Calculated properties

crystal	space group	case	theory	remark	result
trigonal ordered Hg0.5Zn0.5S	P3m1, #156	-	revPBE	-	calculated direct gap E_g,dir 0.655 eV
MnBiSbTe4	R3m	sheet, 2 layers	LDA	-	cleavage energy E_cl 0.27 J/m2
hexagonal In3Sr	P63/mmc, #194	-	PET-OMAD-S (machine-learned potential)	-	mean atomic volume 27.5 Å³ per atom
TaNbO5	Cm	(010) surface, 9.6 Å film	PBE0@PBE	-	ionisation energy 7.80 eV
hexagonal BN	P-6m2, #187	sheet, 3 layers	rev-vdW-DF2	-	ionisation energy 5.95 eV
cubic Sr2FeH6	Fm-3m, #225	-	PBE	-	calculated largest energy gap near the Fermi level 1.252 eV; calculated HOMO-LUMO gap 1.252 eV
monoclinic Hf4SSe6Te	Pm, #6	chlorine replacing selenium (Cl_Se) (site 4 of 6), 1 in 12	optB88-vdW	doubtful: it includes the strain energy of another functional's geometry	substitutional energy -0.51 eV
tetragonal FePdNi2	I4/mmm, #139	(100) face, 3.6 Å film	PBEsol	-	surface energy σ 2.32 J/m2
rhombohedral ordered Si0.5Ge2.5N4	R-3m, #166	-	PBE	-	K_0 224 GPa
orthorhombic LiH2OBr	Cmcm, #63	iodine replacing bromine (I_Br), 1 in 8	PBEsol	-	unit-cell edge length a 8.119 angstrom; b 7.931 angstrom; c-axis length 7.835 angstrom; mean distance between the dopant and its 2 nearest neighbours 2.406 angstrom; relative change in mean atomic volume 2.669 %
monoclinic ordered Ga0.75Al0.25Sb	Cm, #8	(010) face, 4.3 Å film	MACE-MPA-0 (machine-learned potential)	-	surface energy σ 0.40 J/m2
trigonal Ga4Al2N5P	P3m1, #156	neutral vacancy on the nitrogen sublattice (V_N) (site 3 of 5), 36-atom cell, from the pure elements	LDA	-	ΔE_f 3.34 eV